DFT results

surface reaction CH3N(CH2)NH_ads → CH3N(CH)NH_ads + H_ads on single-crystal Pt(111) / optB88-vdW//rev-vdW-DF2 (remark: not checked against measurements) / Δ_rE for separately adsorbed species: 0.00 eV